DFT results

Crystal, Symmetry, Case, Theory, Remark, Result
MgScZrIr, "F-43m, #216", "(110) surface, slab thickness = 18.8 Å", HISS, "doubtful: the cells may differ in a second way, such as a distortion that only some of them made, so their differences needn't come from the stated change", E_vac − E_F 3.02 eV
Ti3Cu3O, "Fd-3m, #227", "S_O center, 1 in every 4 substituted", PBEsol, "doubtful: the average over energy may be far from the value at the Fermi level itself, and can even change the other way", density of states N(E) averaged over approximately E_F ± 0.4 eV 0.895 states/eV per atom
ZrIr2Pd, "P4/mmm, #123", -, r2SCAN+SOC, -, density of states N(E) averaged over approximately E_F ± 0.4 eV 0.656 states/eV per atom
TaMo3Se6Te2, P1, "neutral Mo vacancy (site 3 of 3), 24-atom cell, from the pure elements", LDA, doubtful: it includes the strain energy of another functional's geometry, ΔE_f 4.17 eV